Within r2SCAN, cubic Ru (ruthenium metal) [Fm3̄m] (compression ∥ [110], all other σij = 0) is found to have a volumetric strain (expansion positive) under 0.8% compressive strain of -0.4 %, a volumetric strain (expansion positive) under 2% compressive strain of -1.0 %, a volumetric strain (expansion positive) under 4% compressive strain of -2.0 % and a volumetric strain (expansion positive) under 6% compressive strain of -3.0 %.
cubic ZnS (zinc sulphide) [F4̄3m] (under uniaxial tension along [110], all other stress components relaxed) was studied in r2SCAN, where its volume change at 30% tensile strain equals 2.6 % and its volume change at 32.5% tensile strain equals 1.8 %.